Simulation summary

When a (11-20)-oriented InSbTe<sub>2</sub> surface (R3m) (thickness t = 10.7 Å) is calculated with MGGAC, the CBM depth below vacuum is 4.2 eV.
When a chlorine-for-sulfur substitution (4-fold site) in Co<sub>2</sub>BaS<sub>3</sub> (Cmcm) (substitution level 1/12) is calculated with PET-OMat-S (machine-learned potential) (remark: doubtful: it relaxed to a cell whose proportions differ from the given one's by over 8%), the substitution energy E<sub>sub</sub> is 0.7 eV.